Simulation summary

Within DFT-HSE06, Cr on Hf's site in HfZrO4 (space group Pc) (polar orthorhombic phase, Hf and Zr in alternate (001) planes, charge -2, spin 2, about C1 symmetry, nucleus: Zr with 7 O at 2.05 to 2.24 Å, 3.39 Å from the atom with the most spin) is found to have a net spin on the atom (in its Voronoi cell) of 0.003 electrons, a net s spin on the atom (in its PAW sphere) of 0.001 electrons and a net d spin on the atom (in its PAW sphere) of 0.002 electrons.
Within RPBE//rev-vdW-DF2, the reaction (EtCp)* → cyclo[C(CHCH3)CHCHCHCH]* + H* on Ni/Si-terminated NiSi(010) (axes b < a < c) is found to have an activation barrier from the adsorbed reactant of 0.80 eV.
Within HSE06 on r2SCAN+rVV10 geometries, C-substituted perovskite SrZrO3 (1 C on Zr sites per 8 formula units) (stress-free, space group P1) (remark: not checked against measurements) is found to have a calculated band gap of 5.5 eV.
An O atom (bonded to 2 In, 1 Ga and 1 Zn at 1.91 to 2.20 Å) in amorphous phase of In-Ga-Zn-O with 1:2:1 cation stoichiometry (defect-free, quenched sample 7) was studied in DFT-r2SCAN (remark: such values missed their lab check; a learned potential made the glass), where its quadrupole coupling C_Q of ¹⁷O equals -2.47 MHz and its field-gradient asymmetry η equals 0.24.